{"compound": "tetragonal Au₄Ga₃Sb", "space_group": "I4/mmm, no. 139", "method": "PET-OMat-S (machine-learned potential)", "remark": "without LO-TO splitting", "highest optical phonon frequency at Γ [cm-1]": 161}
{"compound": "hexagonal dimanganese phosphide", "space_group": "P6₃/mmc, no. 194", "method": "PET-OMat-S (machine-learned potential)", "remark": "without LO-TO splitting", "highest optical phonon frequency at Γ [cm-1]": 414}